According to RPBE//rev-vdW-DF2, Mo(C6H6)(CO)3 on O-precovered Mo(110) (9.1 O/nm²) (1.75 nm² surface supercell) (remark: the same calculation in rev-vdW-DF2 missed its lab check on clean surfaces) has an adsorption energy (negative values indicate binding) of -1.64 eV. At the optB88-vdW//rev-vdW-DF2 level, AlH(CH3)2 adsorbed on Al/Rh-terminated RhAl(110) precovered with 3.0 PF3 per nm² (1.01 nm² cell) (remark: the same calculation in rev-vdW-DF2 missed its lab check on clean surfaces) shows an adsorption energy (negative values indicate binding) of -2.17 eV. At the RPBE//rev-vdW-DF2 level, chd adsorbed on Rh(111) precovered with 1.9 acac per nm² (1.57 nm² cell, acac: acetylacetonate, chd: 1,3-cyclohexadiene) (remark: the same calculation in rev-vdW-DF2 missed its lab check on clean surfaces) shows an adsorption energy (negative values indicate binding) of -0.03 eV. According to rev-vdW-DF2, AlF3 adsorbed on the Al-terminated NiAl(100) surface (remark: this method missed its lab check) has an adsorption energy (negative values indicate binding) of -2.73 eV and an E_form (ref. Al(s), HF(g), H2(g)) of -6.45 eV. According to r2SCAN+rVV10//rev-vdW-DF2, H2 on the Si-terminated (110) surface of Mo3Si precovered with 17.7 H/nm² (1.35 nm² surface supercell) (remark: the same calculation in rev-vdW-DF2 missed its lab check on clean surfaces; an adsorbed state may be short-lived; the search may have missed a lower arrangement of the layer) has an adsorption energy (negative values indicate binding) of -0.37 eV and an adsorption energy relative to that on the clean surface (positive = destabilized) of 0.08 eV. According to r2SCAN+rVV10, HNMe2 adsorbed on AlN(10-10), with one NH2 on each top Al and one H on each top N (adsorbed without dissociation, 1.08/nm²) (remark: not checked against measurements) has an E_ads (negative for stable adsorption) of -0.51 eV. According to optB88-vdW//rev-vdW-DF2, SiH3N(CH3)2 adsorbed on Co/Si-terminated CoSi(100) precovered with 2.6 acac per nm² (1.56 nm² cell, acac: acetylacetonate) (remark: the same calculation in rev-vdW-DF2 missed its lab check on clean surfaces; it may split as it lands) has an adsorption energy (negative values indicate binding) of -0.55 eV. At the optB88-vdW//rev-vdW-DF2 level, WOCl4/CH3-covered tetragonal WSi2(112) (Si-terminated, 4.8 CH3/nm²) (1.24 nm² surface supercell) (remark: the same calculation in rev-vdW-DF2 missed its lab check on clean surfaces; includes a transfer of charge that depends on the cell, and is probably overstated) shows an adsorption energy (negative values indicate binding) of -0.98 eV. According to r2SCAN+rVV10, AlEt3 adsorbed on bare MgO(100) (adsorbed without dissociation, 0.71/nm²) (remark: not checked against measurements; counts from the monomer, though the vapour can be largely dimers) has an E_ads (negative for stable adsorption) of -2.10 eV. At the optB88-vdW//rev-vdW-DF2 level, Al(N(CH3)2)2Cl adsorbed on the Al-terminated Ni2Al3(10-11) surface (remark: the same calculation in rev-vdW-DF2 missed its lab check) shows an adsorption energy (negative values indicate binding) of -3.48 eV and a formation energy referenced to solid Al and gas-phase CH4, NH3, HCl and H2 of -1.62 eV. According to RPBE//rev-vdW-DF2, SiH3N(CH3)2 on Si-terminated NbSi2(10-12) with 3.9 preadsorbed N(CH3)2 per nm² (1.53 nm² surface supercell) (remark: the same calculation in rev-vdW-DF2 missed its lab check on clean surfaces; an adsorbed state may be short-lived) has an adsorption energy (negative values indicate binding) of 0.33 eV. According to RPBE-D3//r2SCAN+rVV10, ZnEt2 adsorbed on bare monoclinic WO3(001) (adsorbed without dissociation, 0.92/nm²) (remark: not checked against measurements; the gap nearly closes, so it's sensitive to the cell and method; at best metastable, as a reacted form is lower in r2SCAN+rVV10) has an E_ads (negative for stable adsorption) of -0.92 eV. According to HSE06-D3//r2SCAN+rVV10, CHF3/InP(110), clean surface (adsorbed without dissociation, 0.68/nm²) (remark: the same calculation in r2SCAN+rVV10 missed its lab check) has an E_ads (negative for stable adsorption) of -0.32 eV. At the rev-vdW-DF2//r2SCAN+rVV10 level, MoF6 on GaN(0001) terminated by a 3:1 mix of NH2 and NH3 on the top Ga atoms (adsorbed without dissociation, 0.95/nm²) (remark: not checked against measurements; the gap nearly closes, so it's sensitive to the cell and method; the slab has an unscreened polarization field) shows an E_ads (negative for stable adsorption) of -0.42 eV. According to RPBE-D3//r2SCAN+rVV10, hexafluorobutadiene adsorbed on bare β-Si3N4(0001) (adsorbed without dissociation, 0.67/nm²) (remark: not checked against measurements; the surface is metastable, as it has a lower form; at best metastable, as a reacted form is lower in r2SCAN+rVV10) has an E_ads (negative for stable adsorption) of -2.18 eV. According to rev-vdW-DF2, AlI adsorbed on Al-terminated Al3Ta(110) precovered with 17.2 Al per nm² (1.4 nm² cell) (remark: this method missed its lab check on clean surfaces) has an adsorption energy (negative values indicate binding) of -1.75 eV.